Calculated properties

At the DFT-PBE level, LaTc4Si2 [Cmmm] shows a net spin moment of 0.00 μB per atom.
At the DFT (r2SCAN) level, Cu2Ga [I4/mmm] shows a density ρ of 8.72 g/cm3, an E_hull (compound itself excluded from the hull) of 51 meV per atom, a cohesive energy (E_coh) of 3.60 eV per atom and a total density of states (TDOS) at E_F of 0.24 per eV per atom.
When GeS (amorphous) is measured, the density is 3.31 g/cm³ (red-brown form, specific gravity). At the r2SCAN+D4 level, GeS [P-3m1, trigonal] shows a density ρ of 3.34 g/cm3 and an E_hull (compound itself excluded from the hull) of 102 meV per atom.
At the DFT (r2SCAN) level, BiPd6Ca [Fm-3m, cubic] shows a volume of 17.0 Å³ per atom.
According to DFT-PBE, a (100)-oriented AuCa surface [Pnma, orthorhombic] has a work function φ of 2.51 eV.
At the DFT (r2SCAN) level, Tb2ThAl6 [P6/mmm] shows a volume of 21.6 Å³ per atom.
According to r2SCAN+rVV10, Th4AcLa [P-3m1, trigonal] has a density ρ of 10.62 g/cm3, an E_hull (compound itself excluded from the hull) of 40 meV per atom, a cohesive energy (E_coh) of 5.54 eV per atom and a total density of states (TDOS) at E_F of 1.24 per eV per atom.
According to PBEsol, Al2O3: α-Al2O3 with 1 C and 1 N added, and 1 Al and 2 O removed, structure 7372c2 has an E_rel (start = 0) of 0.23 eV.